Simulation summary

- KAg2FeV2O8 (P-3): r2SCAN+U formation energy -1.84 eV per atom
- MgAs2O6 (P-31m), at 300 K: r2SCAN frequency below which heat is carried in 100 nm grains (50%) 142 cm-1, frequency below which heat is carried in 100 nm grains (90%) 372 cm-1
- LaScGe2O7 (C2), at 300 K: r2SCAN median free path (heat carriers) 23 nm, median speed (heat carriers) 3.0 km/s, median lifetime (heat carriers) 6.5 ps
- Sr2ZnS3 (Pnma): r2SCAN Frohlich binding (hole) 92 meV, Frohlich binding (electron) 60 meV